Simulation summary

## hexagonal GaN, Fe_{Ga}–N_{i} complex, charge 0, spin 2, about Cs symmetry, nucleus: Ga with 4 N at 1.86 to 1.92 Å, 3.49 Å from the atom with the most spin
r2SCAN on HSE06 geometries results
remark: the isotropic part lacks core polarization; in a test radical the isotropic part was over 25% off the all-electron value
A_iso(⁶⁹Ga): -15.1 MHz
Ga-69 dipolar hyperfine constant A_dip (A∥ = A_iso + 2A_dip): -1.54 MHz

## β-Ga2O3, Ca_{Ga}–Va_{O} complex, charge +2, spin 1/2, on the Ga site with 4 O at a mean 1.84 Å and the O site with 3 Ga at a mean 1.91 Å, about C1 symmetry, nucleus: Ga with 4 O at 1.82 to 1.85 Å, 3.33 Å from the atom with the most spin
r2SCAN on HSE06 geometries results
remark: the isotropic part lacks core polarization; in a test radical the isotropic part was over 25% off the all-electron value
A_iso(⁶⁹Ga): -20.5 MHz
Ga-69 dipolar hyperfine constant A_dip (A∥ = A_iso + 2A_dip): 0.60 MHz